bare Ir(111), band of the antisymmetric C-H stretch of CH2 bonded to two C (2 modes per cell) at the reacting site after the step Ru(EtCp)2 → C14H17Ru* + H* (Ru(EtCp)2 dissociates at a C-H bond of an ethyl's CH3), 1.0 nm² cell
functional: r2SCAN+rVV10
remark: such values missed their lab check in r2SCAN+rVV10; the product may have lower forms
harmonic wavenumber (intensity-weighted mean): 3007 cm-1
anharmonic wavenumber (Morse estimate): 2872 cm-1
harmonic wavenumber with D in place of H: 2227 cm-1

AlN, Ni-on-Al substitution, charge 0, spin 3/2, about C3v symmetry, nucleus: Ni with 4 N at 1.93 to 1.95 Å, part of the defect and with the most spin
functional: PBEsol on HSE06 geometries
remark: transition-metal guests' couplings missed their lab check; the orbital term is left out, and may be large
axial ⁶¹Ni hyperfine coupling b (A∥ = a + 2b): 2.23 MHz

amorphous indium gallium zinc oxide with an atomic ratio of In:Ga:Zn = 5:1:6, Zn atom (bonded to 3 O at 1.88 to 1.89 Å), quenched, defect-free, sample ID 5
functional: r2SCAN with semicore states
remark: such values missed their lab check; a learned potential made the glass
quadrupole coupling C_Q of ⁶⁷Zn: 59.8 MHz

reaction Ru(cymene)(chd)* → Ru(cymene)* + chd* on Ru(10-15) precovered with 11.8 H per nm², 1.69 nm² cell, chd: 1,3-cyclohexadiene, cymene: p-cymene
functional: harmonic transition-state theory on optB88-vdW//rev-vdW-DF2
remark: the same calculation in rev-vdW-DF2 missed its lab check on clean surfaces' barriers; an adsorbate's ring lies on the surface, and has nearly left its metal; an adsorbed state may be short-lived; it may split as it lands; the barrier may be far too high, as the path may not begin at the reactant's lowest pose; may be too fast, as any rise to the separated fragments isn't counted
log10 of the forward rate constant in s⁻¹ (200 °C): 10.4
log10 of the forward rate constant in s⁻¹ (300 °C): 10.9
log10 of the forward rate constant in s⁻¹ (400 °C): 11.3